DFT results

Y3PdIn3Ge2 in P-62m / r2SCAN / states at the Fermi level 0.43 per eV per atom
HfMn$_{12}$ in #5 / r2SCAN / states at the Fermi level 0.53 per eV per atom
ScRhAs in #62 / r2SCAN / states at the Fermi level 0.73 per eV per atom
Ti5Ru in P63/mmc / r2SCAN / states at the Fermi level 1.02 per eV per atom